First-principles data

| Formula | System | Functional | Remark | Arrhenius activation energy referenced to the adsorbed state at 250 °C [eV] | log10 of the rate constant from the adsorbed state in s⁻¹ at 250 °C | log10 of the backward rate constant (s⁻¹) at 250 °C | log10 of the fraction of impinging molecules that react at 250 °C |
|---|---|---|---|---|---|---|---|
| amorphous HfO2 with 6.7 OH per nm² | reaction O-H* + HfCp(OMe)3 → O-Hf(C5H5)(OMe)2* + MeOH (HfCp(OMe)3 = (cyclopentadienyl)trimethoxohafnium) at a full inhibitor layer of (dimethylamino)trimethylsilane (bound by SiMe3(NMe2) + H* → SiC3H9* + C2H7N; 2.5 per nm²), 1.19 nm² cell, gas at 10 Pa | transition-state theory on HSE06-D3(BJ)//r2SCAN+rVV10 | not checked against measurements; one patch of a glass that a learned potential made; with estimated vibrations | 1.09 | -3.3 | 11.1 | -13.2 |